Computed values

According to r2SCAN meta-GGA, Hf2La3O4N3 in Imm2 has a number of electrons in occupied 5d states per La atom of 1.3, a centre of gravity of the occupied La 5d states with respect to the top of the valence band of -2.79 eV, a number of electrons in occupied 4f states per La atom of 0.2, a centre of gravity of the occupied La 4f states with respect to the top of the valence band of -1.94 eV, a number of electrons in occupied 5d states per Hf atom of 1.8 and a centre of gravity of the occupied Hf 5d states with respect to the top of the valence band of -3.31 eV.

At the r2SCAN meta-GGA level, Sn4Rh4Y3 in Immm shows a number of electrons in occupied 4d states per Y atom of 2.0, a centre of gravity of the occupied Y 4d states with respect to the Fermi energy of -2.35 eV, a number of electrons in occupied 4d states per Rh atom of 8.5, a centre of gravity of the occupied Rh 4d states with respect to the Fermi energy of -2.25 eV, a number of electrons in occupied 5s states per Sn atom of 1.3 and a centre of gravity of the occupied Sn 5s states with respect to the Fermi energy of -8.04 eV.